compound & space group & functional & remark & result \\
\hline
MgYGaSn & Pmmm & vdW-DF3-opt2 & - & DOS within ~0.2 eV of E_F 0.415 states/eV per atom; mean Fermi velocity ⟨v_F⟩ 6.760 10⁵ m/s \\
W2RuPt & P4/mmm, no. 123 & LDA & doubtful & DOS within ~0.2 eV of E_F 0.471 states/eV per atom \\